PBEsol run on Co5Si (Cmmm) finished: density = 8.700 g/cm³, mean distance to the nearest neighbour = 2.409 Å, lattice constant a = 3.458 Å, lattice constant b = 10.39 Å, lattice constant c = 3.430 Å, mean distance from the Si site to its 12 nearest neighbours = 2.453 Å
PBEsol run on In3Cu2Co (P-3m1) finished: density = 9.375 g/cm³, mean distance to the nearest neighbour = 2.688 Å, lattice constant a = 4.441 Å, lattice constant c = 5.503 Å, mean distance from the Cu site to its 14 nearest neighbours = 2.922 Å
r2SCAN run on Cd3Sn2Se3Te2 (R-3m) finished: density = 6.622 g/cm³, mean distance to the nearest neighbour = 2.970 Å, lattice constant a = 4.249 Å, lattice constant c = 51.33 Å, mean distance from the Cd site to its 6 nearest neighbours = 2.983 Å
r2SCAN run on InNi4 (Immm) finished: density = 9.382 g/cm³, mean distance to the nearest neighbour = 2.459 Å, lattice constant a = 2.837 Å, lattice constant b = 3.205 Å, lattice constant c = 13.61 Å, mean distance from the In site to its 12 nearest neighbours = 2.715 Å
r2SCAN run on TiC (P63/mmc) finished: density = 4.620 g/cm³, mean distance to the nearest neighbour = 2.211 Å, lattice constant a = 3.043 Å, lattice constant c = 5.366 Å, shortest distance from Ti to another atom = 2.211 Å [experiment: a = 3.06 Å (hexagonal martensite, deformation-induced martensite); TiC (cubic fcc, Fm-3m): density = 4.91 g/cm³]
PBEsol run on CoCu3Al2 (P4mm) finished: density = 7.064 g/cm³, mean distance to the nearest neighbour = 2.464 Å, lattice constant a = 2.916 Å, lattice constant c = 8.395 Å, mean distance from the Cu site to its 8 nearest neighbours = 2.505 Å
PBEsol run on Cu9Au2PtNi3 (Cm) finished: density = 11.92 g/cm³, mean distance to the nearest neighbour = 2.505 Å, lattice constant a = 4.569 Å, lattice constant b = 7.922 Å, lattice constant c = 10.40 Å, β of the conventional cell = 98.35 °
r2SCAN+D3(BJ) run on TlSiTe3 (C2/m) finished: density = 6.317 g/cm³, mean distance to the nearest neighbour = 2.587 Å, lattice constant a = 7.175 Å, lattice constant b = 12.40 Å, lattice constant c = 7.662 Å, β of the conventional cell = 108.4 °